orthorhombic HfO$_2$ (No. 29), H$_\text{i}$ center, net spin 0 μB at charge +1 and 1 μB at charge 0 by DD-r2SCAN (remark: one charge is never the lowest (negative U); from an extrapolated curve; such barriers missed their lab check, and real ones can be far lower) → classical e⁻ capture barrier (CCD curve crossing, q$_{initial}$ = +1) 0.05 eV, electron capture barrier from Marcus theory (initial charge state +1) 0.06 eV, classical hole-capture energy barrier from the crossing of the configuration-coordinate curves, initial charge 0 2.23 eV